DFT results

tetragonal manganese dichloride (MnCl₂) (P4₂/nmc, #137) was studied in r2SCAN+U, where its total magnetic moment per atom equals 0.0 μB/atom.

tetragonal Cu₄S₄Ti (I4̄2m, #121) was studied in r2SCAN, where its total magnetic moment per atom equals 0.0 μB/atom.

Within r2SCAN, hexagonal Co₃Fe₂Lu (P6/mmm, #191) is found to have a total magnetic moment per atom of 1.6 μB/atom.

Within HSE06, MgGeP2 (Pmc21) is found to have a total magnetic moment per atom of 0.0 μB/atom.